Calculations on a vacancy of Sc next to interstitial H in cubic Sc2O3 (Ia-3) with HSE (remark: the host may rearrange around v_Sc–H_i(+2); shallow levels aren't counted) yield a highest stable charge state of 2 e.
With HSE, we obtain for the O_{C}–N_{i} complex in 4H-silicon carbide (P63mc, no. 186) (remark: O_C–N_i(+1) can rearrange into a lower defect; O_C–N_i can rearrange into a lower defect; shallow levels aren't counted) a highest stable charge state of 1 e.
With HSE, we obtain for the Be_{Al}–Zr_{Al} complex in aluminum nitride (remark: shallow levels aren't counted) a highest stable charge state of 1 e and a most negative stable charge state of -1 e.
Calculations on the Ga_{Ti}–Nb_{Ti} complex in rutile titanium dioxide with HSE (remark: sensitive to the host's soft mode; shallow levels aren't counted) yield a highest stable charge state of 1 e and a most negative stable charge state of -1 e.
Calculations on N on As's site next to interstitial H in zinc-blende GaAs (F-43m) with HSE (remark: shallow levels aren't counted) yield a highest stable charge state of 1 e.
With HSE, we obtain for the Cl_{S}–H_{i} complex in 2H-tungsten disulfide (P63/mmc, no. 194) (remark: shallow levels aren't counted) a highest stable charge state of 2 e and a most negative stable charge state of -1 e.
Calculations on the Zn_{Ga}–V_{Ga} complex in gallium nitride with HSE (remark: Zn_Ga–v_Ga(+1) can rearrange into a lower defect; the host may rearrange around Zn_Ga–v_Ga(+1); Zn_Ga–v_Ga can rearrange into a lower defect; shallow levels aren't counted) yield a highest stable charge state of 1 e.
Calculations on the N_{Te}–H_{i} complex in zinc telluride with HSE (remark: shallow levels aren't counted) yield a highest stable charge state of 0 e.
Calculations on the Ca_{Hf}–Zr_{Hf} complex in m-hafnium oxide with HSE (remark: the host may rearrange around Ca_Hf–Zr_Hf(0); shallow levels aren't counted) yield a highest stable charge state of 0 e.
Calculations on the Al_{Zn}–H_{i} complex in zinc-blende ZnS (F-43m, no. 216) with HSE (remark: shallow levels aren't counted) yield a highest stable charge state of 2 e and a most negative stable charge state of 0 e.
Calculations on the Sc_{Zr}–Ta_{Zr} complex in monoclinic zirconia (P21/c, no. 14) with HSE (remark: shallow levels aren't counted) yield a highest stable charge state of 2 e and a most negative stable charge state of -1 e.
With HSE, we obtain for the F_{O}–V_{O} complex in HZO (Pc, no. 7) (chemically ordered alloy) (remark: shallow levels aren't counted) a highest stable charge state of 3 e and a most negative stable charge state of -3 e.
Calculations on interstitial H in wurtzite BeO (P63mc) with HSE (remark: shallow levels aren't counted) yield a highest stable charge state of 1 e and a most negative stable charge state of -1 e.
Calculations on the Al_{Si}–N_{O} complex in sinoite (disilicon dinitride oxide) with HSE (remark: shallow levels aren't counted) yield a highest stable charge state of 0 e and a most negative stable charge state of -2 e.
Calculations on the N_{O}–V_{Al} complex in sapphire (alumina) with HSE (remark: N_O–v_Al can rearrange into a lower defect; shallow levels aren't counted) yield a highest stable charge state of 4 e.
With HSE, we obtain for a vacancy of In next to a vacancy of O in bixbyite In2O3 (Ia-3) (remark: the host may rearrange around v_In–v_O(+3); shallow levels aren't counted) a highest stable charge state of 3 e.